Q: What does ωB97M-V//r²SCAN+rVV10 give for the reaction [C2F3O2]* + Mo(CO)6 → [C2F3O2]Mo(CO)5* + CO at a full inhibitor layer of CF3COOH (bound by CF3COOH + OH* → C2O2F3* + H2O; 3.6 per nm²) on amorphous Al2O3 with 7.2 OH/nm² (surface cell area 1.11 nm²) (remark: not checked against measurements; one patch of a glass that a learned potential made; the slab has a lower form)?
A: The reaction energy with the products still adsorbed, referenced to the separated reactants is 0.35 eV.

Q: What does r²SCAN-D4//ωB97X-D3(BJ) give for the gas-phase dissociative electron attachment e⁻ + Ag(MeCp) → Ag⁻ + MeCp (remark: not checked against measurements)?
A: The 0 K thermochemical threshold energy is 0.15 eV.

Task: estimate the LAK on r²SCAN geometries result for an O atom (bonded to 3 In; to 4 In without the defect; 2.83 Å from the defect) at an O vacancy (charge +2; the missing O was bonded to 4 In; nearest metals In at 2.2 Å, In at 2.3 Å, In at 2.3 Å, In at 2.7 Å and In at 3.6 Å) in amorphous In2O3 (remark: such values missed their lab check; a learned potential made the glass; includes a lasting rearrangement of the glass).
Answer: ¹⁷O QCC (C_Q) 5.13 MHz

Q: What does rev-vdW-DF2 give for a 2-atom Sn cluster on monolayer WSe2 (lowest form found, unreacted with the surface) (remark: the same calculation in r2SCAN+rVV10 missed its lab check)?
A: The energy per atom to break the cluster up completely into isolated adatoms on the surface is 0.90 eV and the detachment energy of one atom to an isolated adatom is 1.80 eV.

Task: estimate the r²SCAN+rVV10 result for Ruddlesden-Popper Ca2ZrO4 ((001) film at -2% biaxial strain, space group Pbca, the ideal Ruddlesden-Popper cell's axes a ≤ b) (remark: not checked against measurements).
Answer: length of lattice vector a 3.969 Å, b 3.969 Å, length of lattice vector c 12.037 Å, V/f.u. 94.81 Å3 and average inter-octahedral bond angle at the shared anions 145.3 deg

Q: What does DFT (r2SCAN) give for nitrogen incorporated in place of oxygen in an amorphous In-Zn-O network (In-to-Zn ratio of 1 to 5) (O site, d(O–Zn) = 1.90, 1.91, 1.92 Å and d(O–In) = 2.30 Å in the defect-free cell) (remark: a learned potential made the glass; not checked against measurements, and a related check on crystals missed; a single hole may be bound too weakly; one site in one model; may include the glass's own relaxation; the holes would rather be in the valence band)?
A: The correlation energy U including structural relaxation is 0.63 eV.

Q: What does ωB97X-D3(BJ) give for gaseous Ta(OH)3⁻ (doublet, anion of: trihydroxotantalum) (remark: the ion is at best metastable)?
A: The q_Hirshfeld(Ta) is -0.01 e, the minimum q_Hirshfeld among the OH ligands is -0.35 e, the highest Hirshfeld charge on an OH ligand is -0.32 e, the Hirshfeld spin population on the Ta atom is 0.93, the lowest Hirshfeld spin on a single OH ligand is 0.01 and the highest net Hirshfeld spin carried by any one hydroxo (OH) group is 0.06.

Q: What does LDA on rescaled PBEsol geometries give for the B step edge (close-packed, triangular microfacet) on the (111) face of cobalt disilicide (CoSi2) (fluorite structure, unreconstructed, full Si-Co-Si trilayer termination, stoichiometric single-layer step on vicinal (110), terrace width 4.3 Å, most stable edge in PBEsol at midpoint chemical potentials, lowest-coordinated edge atom 6-fold Co) (remark: the same calculation in r2SCAN+rVV10 missed its lab check)?
A: The step energy per repeat unit along the edge is 751 meV and the step energy per unit length is 200.9 meV/Å.

Task: estimate the r²SCAN on r²SCAN+rVV10 geometries result for an isolated MgO(210) slab of 11 cation planes built from the B1 (Fm-3m) phase (clean slab) (remark: not checked against measurements).
Answer: surface formation energy (mean of both faces) 1.87 J m⁻², energy relative to the bulk rock salt (Fm-3m) phase 415.6 meV per cation and absolute vacuum-level difference between the two surfaces 0.00 eV

Q: What does HSE06 + Boltzmann transport with a constant mean free path give for Zr5Pb3Te (P63/mcm) (r2SCAN structure) (remark: not checked against measurements)?
A: The three-axis average of the transverse orbital MR at a field-mean free path product of 100 T nm is 4.1 %, the three-axis average of the transverse orbital MR at a field-mean free path product of 1000 T nm is 140 %, the relative resistivity change from orbital motion in a longitudinal magnetic field, averaged over three axes at Bℓ = 100 T nm is 1.8 % and the relative resistivity change from orbital motion in a longitudinal magnetic field, averaged over three axes at Bℓ = 1000 T nm is 38 %.

Task: estimate the LAK + Boltzmann transport with a constant mean free path result for hexagonal La2RhSi3 (#191) (r2SCAN-relaxed structure) (remark: the same calculation in r2SCAN missed its lab check).
Answer: effective carrier density derived from the magnitude of the averaged Hall coefficient at 295 K 1.26 ×10²² cm⁻³ and Hall mobility at 295 K divided by the mean free path in nm 1.55 cm²/(V s)

Q: What does BEEF-vdW on rev-vdW-DF2 geometries give for an ordered monolayer of the alkene C14H12 (Si-H* + R-CH=CH2 → Si-CH2CH2R*, R = biphenyl-4-yl) on H-passivated Si(111) surface with one H per top-layer Si (remark: this kind of calculation missed its lab check)?
A: The grafting density giving the lowest per-molecule energy (of 3.13, 3.91 and 5.21) is 3.91 molecules/nm².

Task: estimate the scalar-relativistic r²SCAN result for an isolated pair of neutral C and Re atoms (lowest electronic state found, the interaction energy over the bare nuclei's repulsion) (remark: not checked against measurements; lacks spin-orbit coupling, which matters here).
Answer: screening function φ(1.4 Å) -0.000611 and screening function φ(1.5 Å) -0.00115

Task: estimate the one-shot HSE06 on r²SCAN+rVV10 orbitals and geometries result for a free-standing (110) slab of monoclinic (P21/c) HfO2 with 8 cation layers (each face with 1 extra O in peroxide form per 38 Å² surface cell) (remark: not checked against measurements).
Answer: surface formation energy (mean of both faces, relative to the crystal and free O2 at 0 K) 1.67 J m⁻², E_form from bulk monoclinic P21/c and free molecular O2 at 0 K 494.0 meV per cation, adsorption energy per O atom as peroxide, relative to the bare film and O2 (negative if favorable) 0.370 eV and ionization energy shift with respect to the bare film (referenced to the bulk band edge, average of both faces) 0.43 eV

Q: What does RPBE give for arsenic replacing silicon (As_Si) in B20 cobalt monosilicide (remark: not checked against measurements)?
A: The relaxation volume ΔV_rel is 3.4 Å3, the biaxial strain coefficient of the formation energy, (001) plane, tensile strain positive is -53 meV/% and the slope of defect formation energy vs. axial tensile strain, uniaxial stress in the [100] direction is -19 meV/%.

Task: estimate the rev-vdW-DF2//r²SCAN+rVV10 result for the reaction [C2H3O2]* + Ru(cymene)(chd) → [C2H3O2]Ru(cymene)* + chd (Ru(cymene)(chd) = (1,3-cyclohexadiene)(p-cymene)ruthenium) at a full inhibitor layer of acetic acid (bound by AcOH → C2H3O2* + ½ H2; 7.6 per nm²) on bare Ru(0001) (1.57 nm² cell) (remark: not checked against measurements; a spectator ligand has slipped on or left its metal).
Answer: energy of the separated products relative to the separated reactants 2.98 eV